Within r2SCAN+rVV10, the band of the O-H stretch of hydrogen-bonded OH bonded to two Hf (one mode per cell) at the reacting site before the step OH* + CF3COOH → O2CCF3* + H2O on hydroxylated m-HfO2(-111) with 2.3 terminal and 2.3 bridging OH groups per nm² (1.3 nm² cell) (remark: such values missed their lab check in r2SCAN+rVV10) is found to have a vibrational frequency in the harmonic approximation of 3112 cm-1 and a harmonic vibrational frequency upon H-to-D isotopic substitution of 2270 cm-1.

The band of the wag of SiH2 bonded to two Si (2 modes per cell) at the reacting site before the step H* + H* → H2(g) (with one atom from each of two neighbouring top atoms that aren't dimerised (SiH-H and SiH-H); each site atom also has an outer H) on Si(001)(2×1)-H (2.4 nm² cell) was studied in rev-vdW-DF2, where its harmonic vibrational frequency (intensity-weighted average) equals 635 cm-1.

Within HSE06-D3(BJ), the band of the Si-N stretch of NH2 bonded to Si (mixed with the motion of the slab's own bonds; 3 modes per cell) on (10-10) surface of β-Si3N4 bearing 4.5 NH2 and 4.5 NH per square nanometer (1.3 nm² cell) (remark: such values missed their lab check in r2SCAN+rVV10) is found to have a harmonic vibrational frequency (intensity-weighted average) of 875 cm-1.

Within rev-vdW-DF2, the band of the torsion of OH bonded to Si (one mode per cell) at the reacting site after the step O-H* + HfBr4 → O-HfBr3* + HBr on α-cristobalite SiO2(101) surface with 4.9 single silanol groups per nm² (1.6 nm² cell) (remark: such values missed their lab check in r2SCAN+rVV10; the product may have lower forms) is found to have a vibrational frequency in the harmonic approximation of 476 cm-1.